Simulation summary

| Formula | Symmetry | Case | Functional | Remark | Result | measured |
|---|---|---|---|---|---|---|
| orthorhombic O6ScY3 | Cmc2_1, No. 36 | neutral F in an interstitial position (F_i), 40-atom simulation cell, with respect to the elemental phases | GGA-PBEsol | - | E_f -0.92 eV | - |
| ε-Al8Fe5 | - | Os atom occupying a Fe lattice site (Os_Fe) (13-fold site), sublattice concentration 1/10 | MS-PBEl | doubtful | total spin moment per cell 15.81 μB | - |
| Al4Co2PtRu | - | (11-20)-cut slab, roughly 8 Å in thickness, corresponding to a {110} face of the cubic parent | r²SCAN | doubtful | mean density of states in a window of roughly ±0.2 eV centred on E_F 0.509 states/eV per atom | - |
| hexagonal Mg3Pd2RuSn3 | P-62m, No. 189 | - | r²SCAN | - | mean density of states in a window of roughly ±0.4 eV centred on E_F 0.401 states/eV per atom | - |
| cubic AlCo2Ge | Fm-3m, No. 225 | Si atom occupying an Al lattice site (Si_Al), sublattice concentration 1/8 | PET-OMat-S (machine-learned potential) | - | substitution energy 0.44 eV | - |
| tetragonal LaOSn | P4/nmm, No. 129 | - | HISS | - | mean density of states in a window of roughly ±0.4 eV centred on E_F 0.177 states/eV per atom | - |
| α-OsP4 | - | Ru atom occupying an Os lattice site (Ru_Os), sublattice concentration 1/6 | GGA-PBEsol | - | calculated largest E_g near the Fermi energy 0.562 eV; calculated HOMO-LUMO energy gap ΔE_HL 0.562 eV | undoped OsP4 (r, CdP4 type, P21/c): band gap = 0.4 eV (powder, 300 to 500 K, thermal gap, twice the resistivity activation energy, resistivity vs temperature) |
| tetragonal Ge2Mn2Yb | I4/mmm, No. 139 | (100) face, thickness t = 7.8 Å | r²SCAN | doubtful | work function φ 3.98 eV | - |
| orthorhombic Ga3La4Rh | Pmm2, No. 25 | neutral La monovacancy (V_La) (next to 5 Ga and 2 Rh), 32 atoms per supercell | r²SCAN+SOC | - | mean density of states in a window of roughly ±0.4 eV centred on E_F 0.869 states/eV per atom | - |
| tetragonal CNO2Sc4 | I4/mmm, No. 139 | (100) face, thickness t = 6.7 Å | MS1 | - | mean density of states in a window of roughly ±0.2 eV centred on E_F 0.206 states/eV per atom | - |
| monoclinic Ba2InPt2 | C2/c, No. 15 | (010) face, thickness t = 9.3 Å | GGA-PBEsol | - | work function φ 2.73 eV | - |
| Hf4S3Se5 | Pm | neutral Hf vacancy (site 1 of 4), 24-atom cell | HSE06+D3(BJ) | doubtful: the cell, or its vacuum, may be too small for this result | calculated largest E_g near the Fermi energy 0.980 eV; calculated HOMO-LUMO energy gap ΔE_HL 0.311 eV | - |
| tetragonal Au3Ni4 | I4/mmm, No. 139 | (100) face, thickness t = 6.9 Å | BEEF-vdW | doubtful: it includes the strain energy of another functional's geometry | E_surf 1.30 J/m2 | - |
| IrRh | Pmmn | - | PBEsol+DMFT | - | max. long-lived d moment (PM state) 0.102 μB; largest instantaneous d-shell magnetic moment 1.293 μB; mass enhancement factor 1.105 | - |
| trigonal AgLaO8SSe | P3m1, No. 156 | - | r²SCAN | doubtful: the cell and its end members may not have kept one structure | mixing enthalpy with respect to P-3m1 LaAgS2O8 and P-3m1 LaAgSe2O8 7.810 meV atom⁻¹ | - |
| monoclinic N3ScW | P2_1/m, No. 11 | - | GGA-PBEsol | - | static relative permittivity 21.3 | - |
| SrPtIn | - | (001) film, about 14 Å thick (on the ordered crystal's own axes), with Ni for the outermost Pt | HSE | - | work function φ 3.32 eV | - |
| trigonal C4Ta4Ti3V | P3m1, No. 156 | Nb atom occupying a Ti lattice site (Nb_Ti) (site 1 of 3), sublattice concentration 1/12 | GGA-PBEsol | - | mean density of states in a window of roughly ±0.4 eV centred on E_F 0.647 states/eV per atom | - |
| Cu3Au-type Cu3Pd | - | (311) face, thickness t = 6.6 Å | r²SCAN+SOC | doubtful | mean density of states in a window of roughly ±0.2 eV centred on E_F 0.344 states/eV per atom | - |
| tetragonal Co9Nb2W | P4/mmm, No. 123 | neutral W monovacancy (V_W), 48-atom simulation cell, with respect to the elemental phases | r²SCAN | - | E_f 3.36 eV | - |
| tetragonal Al2GeTe | I-42d, No. 122 | (110) face, thickness t = 10.5 Å | HSE | - | calculated E_g (direct) 1.333 eV | - |
| L12 AuCu3 | Pm-3m | Li substituting for Cu, 1 in 24 | HSE | - | substitution energy -0.56 eV | - |
| Ba2BiNbO6 | R3 | neutral Nb interstitial, 30-atom cell, from the pure elements | GGA-PBEsol | - | E_f 0.24 eV | - |
| MgCd6SeTe6 | R3m | - | GGA-PBEsol | doubtful | average electronic part of the relative permittivity 8.329; directionally averaged long-wavelength refractive index 2.886 | - |
| triclinic As2Be2GeP2Si | P1, No. 1 | - | SCAN0 | - | atomic volume 17.8 Å^3/atom | - |
| hexagonal CoPd | P-6m2, No. 187 | (11-20) face, thickness t = 5.3 Å | HSE | doubtful: the cells may be in different spin or electronic states, so their differences needn't come from the stated change | mean density of states in a window of roughly ±0.2 eV centred on E_F 0.207 states/eV per atom; spin polarization around the Fermi energy 37.11 % | - |
| tetragonal BiGaIn4Sn2 | P-4m2, No. 115 | - | r²SCAN | - | atomic volume 26.6 Å^3/atom | - |
| rhombohedral CCdN2 | R-3m, No. 166 | (11-20) face, thickness t = 8.8 Å | r²SCAN | - | calculated E_g (direct) 2.531 eV | - |
| InAl3P2Sb2 | C2 | - | MS2 | - | hole eff. mass (directional harmonic avg.) 0.289 m_0 | - |
| In2HfSe3 | P21/m | - | DFT-LDA | doubtful: the gap is so narrow that the bands may be crossed or inverted | calculated band gap 0.06 eV | - |
| orthorhombic MnPd11 | Immm, No. 71 | Ag atom occupying a Pd lattice site (Ag_Pd) (site 2 of 5), sublattice concentration 1/33 | r²SCAN | not the ground state | a-axis lattice constant 3.909 Å; length of lattice vector b 7.834 Å; c-axis length 11.75 Å; ⟨d⟩ from the doped site to its 12 NNs 2.778 Å; relative change in volume per atom 0.372 % | - |
| monoclinic CdPbSn2Te4 | C2/m, No. 12 | - | HISS | - | calculated band gap 0.37 eV | - |